DFT results

Formula, Case, Functional, Remark, Result
180° domain wall on the (11-20) plane in wurtzite Zn0.833Mg0.167O, "armchair 180° wall, one random site decoration, 240 sites", r2SCAN on r2SCAN+rVV10 geometries, not checked against measurements, domain wall energy per unit area 186 mJ/m²; average barrier to domain-wall displacement by one step with the wall constrained to stay planar 125 mJ/m²
the 180° domain wall on (100) in tetragonal BaTiO3, at -0.5% biaxial strain across the polar axis, HSE06 on r2SCAN+rVV10 geometries, not checked against measurements, domain wall energy per unit area 13.3 mJ/m²
180° DW on (100) in o-HfO2 (Pca21), with the tetragonal pattern kept and the polar layers shifted by half a cell, DFT-PBEsol, not checked against measurements, "domain wall energy per unit area 437.1 mJ/m²; Em of the whole wall for one step, with O retained in its cation tetrahedron 7.5 mJ/m²; polarisation change across the wall, with oxygen remaining in its cation tetrahedron 108.7 μC/cm²"
180° DW on (010) in o-ZrO2 (Pca21), "tetragonal pattern retained, polar layers in registry, +2% biaxial strain perpendicular to the polar axis", r2SCAN+rVV10, not checked against measurements, "domain wall energy per unit area 241.3 mJ/m²; Em of the whole wall for one step, with O retained in its cation tetrahedron 21.4 mJ/m²; critical field for rigid domain-wall motion at 0 K with oxygen remaining in its cation tetrahedron 1.8 MV/cm; polarisation change across the wall, with oxygen remaining in its cation tetrahedron 91.0 μC/cm²; normal expansion at the domain wall, δ⊥ 9 pm"
the 180° domain wall on (10-10) in wurtzite Al0.833Ca0.083Hf0.083N, "the zigzag inversion boundary IDB*, one random arrangement of 216 sites", LDA on r2SCAN+rVV10 geometries, not checked against measurements, domain wall energy per unit area 192 mJ/m²; average barrier to domain-wall displacement by one step with the wall constrained to stay planar 381 mJ/m²
180° domain wall on the (31-40) plane in wurtzite MgTe, "an IDB* broken by a kink at every 3.5 cells, which steps forward by shifting these kinks along, with both directions across the polar axis strained by -3%", r2SCAN+rVV10, not checked against measurements, domain wall energy per unit area 105.1 mJ/m²; areal energy barrier for rigid domain-wall motion by one step 51.9 mJ/m²; critical electric field for barrier-free rigid-wall translation at 0 K 19 MV/cm; polarization change across the domain wall 96.2 μC/cm²
180° domain wall on the (21-30) plane in wurtzite AlN, "an IDB* broken by a kink at every 2.5 cells, which steps forward by shifting these kinks along, with both directions across the polar axis strained by -2%", HSE06 on r2SCAN+rVV10 geometries, not checked against measurements, domain wall energy per unit area 310.7 mJ/m²; areal energy barrier for rigid domain-wall motion by one step 244.0 mJ/m²
180° domain wall on the (21-30) plane in wurtzite MgS, "an IDB* broken by a kink at every 2.5 cells, which steps forward by shifting these kinks along, with both directions across the polar axis strained by +3%", HSE06 on r2SCAN+rVV10 geometries, not checked against measurements, domain wall energy per unit area 66.2 mJ/m²; areal energy barrier for rigid domain-wall motion by one step 43.7 mJ/m²